{"compound": "N dangling bond (backed by two Al and one Ga) near the interface of SiO2 on the polar faces of Al0.25Ga0.75N", "system": "0.8 Å into the Al0.25Ga0.75N from interface 2, the N face, (000-1), of Al0.25Ga0.75N against SiO2, total charge 0, reaction: N• + H2 → N-H + H", "method": "r2SCAN+rVV10", "remark": "one path at one site in one model; not checked against measurements", "EIS relative to neutral DB + H2(g) [eV]": 0.49, "energy of the transition state with respect to the neutral dangling bond plus free H2 [eV]": 0.54, "FS energy referenced to the separated reactants, neutral dangling bond and gas-phase H2 [eV]": -0.02, "asymptotic reaction energy (separated reactants to separated products) [eV]": -0.14}
{"compound": "cerium-doped R3m InGaZnO4 with a dopant concentration of 3.1×10²¹ cm⁻³ (25% of the gallium sites)", "system": "crystalline, Ga and Zn in distinct layers, ordered neutral dopants, lattice constants fixed at pristine r2SCAN values, SOC neglected", "method": "HSE06 on r2SCAN geometries", "remark": "not checked against measurements", "mag. moment/dopant [Bohr magnetons]": 0.99, "local spin moment m_Ce [Bohr magnetons]": 0.74, "mag. moment on the atoms bonded to Ce [Bohr magnetons]": -0.04}
{"compound": "α-cristobalite SiO2(101) surface with 4.9 single silanol groups per nm²", "system": "C atom (in C10H29N4Ta; bonded to 3 H and N; one of 6 alike) of reacted Ta(NtBu)(NMe2)3 (turned into C10H29N4Ta (with H2 from the slab, on O)), θ = 0.61 nm⁻²", "method": "PBEsol ΔSCF on r2SCAN+rVV10 geometries", "remark": "not checked against measurements; other products may be lower", "core-level C 1s binding-energy shift (relative to C bonded to 3 H and N in gaseous Ta(NtBu)(NMe2)3) [eV]": 0.77}
{"compound": "rutile TiO2 with 1 Al for Ti and 1 interstitial H in 8 formula units", "system": "lowest arrangement found, (101) film clamped to the lattice of SnO2, space group P1, the ideal rutile cell's axes", "method": "PBEsol on r2SCAN+rVV10 geometries", "remark": "not checked against measurements; for one orientation of the dopants", "average a-axis dynamical effective charge of oxygen [e]": -2.52, "mean O BEC along b [e]": -2.47, "mean Z*cc(O) [e]": -3.24, "average a-axis dynamical effective charge of hydrogen [e]": 0.58, "mean H BEC along b [e]": 0.70, "mean Z*cc(H) [e]": 0.44}